Within DFT (r2SCAN), CaY5Ag3 (Amm2) is found to have an excess enthalpy over a mechanical mixture of P-62m Ca2Ag and P-62m Y2Ag of 29.57 meV/atom.